Simulation summary

Q: What does r2SCAN+rVV10 give for the 2D heterostructure PtSeS/ZrNI?
A: The binding energy between the layers is 15.04 meV/Å², the vertical distance between the layers is 3.542 Å and the interface dipole barrier is 0.182 eV.

Task: estimate the r2SCAN+rVV10 result for the CuAl2(110)/La2BiO2(101) interface.
Answer: interfacial work of separation 1.31 J m⁻², shortest distance across the interface 1.81 Å and CPD 1.05 eV

Q: What does r2SCAN+rVV10 give for Au(001) on top of YF3(111) (β-YF3 type) (remark: this method failed a lab check: a work of adhesion's change between two substrates)?
A: The interfacial work of separation is 0.48 J m⁻², the work of adhesion (capped at twice the metal surface energy) is 0.48 J m⁻² and the θc is 131 deg.

Q: What does r2SCAN+rVV10 with HSE06 band edges give for Rh(110) on a HoAuSn(110) substrate (remark: this method failed a lab check: a barrier's change between two metals on one substrate; 4f levels left out)?
A: The Schottky barrier height for electrons is 0.16 eV and the Schottky barrier height for holes is -0.12 eV.

Q: What does HSE06+SOC give for the AlAsP (25% P)/In0.375Al0.1875Ga0.4375As0.5P0.5 heterojunction on a (001) GaAs substrate?
A: The conduction band offset (In0.375Al0.1875Ga0.4375As0.5P0.5 relative to AlAs0.75P0.25) is 0.165 eV, the valence band offset (AlAs0.75P0.25 relative to In0.375Al0.1875Ga0.4375As0.5P0.5) is -0.390 eV, the calculated band gap of AlAs0.75P0.25 is 1.941 eV and the calculated band gap of In0.375Al0.1875Ga0.4375As0.5P0.5 is 1.715 eV.

Task: estimate the r2SCAN result for Fe in Ru at 800 K.
Answer: grain-boundary segregation free energy ΔG_seg -0.357 eV, segregation energy at the most favorable site -0.449 eV and volume misfit of the solute atom -1.181 Å^3

Task: estimate the r2SCAN+rVV10 with HSE06 band edges result for AgGaTe2(103) covered by MgO2H2(0001).
Answer: valence band offset (MgO2H2 relative to AgGaTe2) -0.61 eV and conduction band offset (MgO2H2 relative to AgGaTe2) 4.87 eV

Task: estimate the r2SCAN+rVV10 result for the NbSi2(0001)/LaPd3(110) interface.
Answer: interfacial work of separation 3.59 J m⁻², shortest distance across the interface 2.29 Å and CPD -0.09 eV

Q: What does HSE06+SOC give for InAs0.4375P0.5625/AlAs0.625Sb0.375 on InP(001)?
A: The conduction band offset (AlAs0.625Sb0.375 relative to InAs0.4375P0.5625) is 0.727 eV, the valence band offset (InAs0.4375P0.5625 relative to AlAs0.625Sb0.375) is -0.101 eV, the calculated band gap of InAs0.4375P0.5625 is 0.896 eV and the calculated band gap of AlAs0.625Sb0.375 is 1.523 eV.

Task: estimate the r2SCAN with hybrid band edges result for GaN covered by a-La0.7B0.3O1.5 (remark: a learned potential made the glass; this method failed a lab check: barrier for electrons).
Answer: electron injection barrier 2.053 eV

Q: What does HSE06+SOC give for InAs0.4375P0.5625/GaP0.3125Sb0.6875 on InP(001)?
A: The valence band offset (InAs0.4375P0.5625 relative to GaP0.3125Sb0.6875) is -0.601 eV and the calculated band gap of InAs0.4375P0.5625 is 0.896 eV.

Task: estimate the r2SCAN with HSE06 band edges result for TiSi on CdZnTe2(001) (remark: this method failed a lab check: a barrier's change between two contacts on one III–V crystal; this method failed a lab check: a barrier's change between two nitrides or other such compounds on Si or Ge).
Answer: Schottky barrier height for electrons 0.81 eV and Schottky barrier height for holes 0.67 eV

Q: What does r2SCAN+rVV10 with HSE06 band edges give for SrY2O4(100) covered by MgO(100)?
A: The valence band offset (MgO relative to SrY2O4) is -0.57 eV and the conduction band offset (MgO relative to SrY2O4) is 0.82 eV.

Task: estimate the r2SCAN+rVV10 result for the SrRuO3(100)/BaMg2Sb2(10-11) interface.
Answer: shortest distance across the interface 1.90 Å and potential step due to the interface dipole 1.20 eV

Q: What does r2SCAN give for Be5Au on InGaAs2(110)?
A: The interface energy E_int is 0.89 J m⁻².

Task: estimate the r2SCAN+rVV10 result for the Te4O9(0001)/hexagonal BN(0001) interface.
Answer: interfacial work of separation 0.34 J m⁻², shortest distance across the interface 3.08 Å and potential step due to the interface dipole 0.19 eV